First-principles data

formula, case, functional, remark, result
gaseous Hf(NMe2)3(OH)⁻, "doublet, anion of: tris(dimethylamido)(hydroxo)hafnium", ωB97X-D3(BJ), more diffuse functions might bind the anion more; the ion is at best metastable, zero point energy (ZPE) 6.963 eV
AlH(N(CH3)2)2 adsorbed on the mixed Al/Sc termination of Al3Sc(111), -, rev-vdW-DF2, -, shortest bond from adsorbate Al to surface Al 2.72 angstrom; shortest adsorbate-to-substrate Al–Sc bond distance 2.85 angstrom; shortest adsorbate-to-substrate N–Al bond distance 2.08 angstrom; shortest adsorbate-to-substrate H–Sc bond distance 2.04 angstrom; longest intra-adsorbate Al-N bond length 1.95 angstrom; longest intra-adsorbate C-N bond length 1.48 angstrom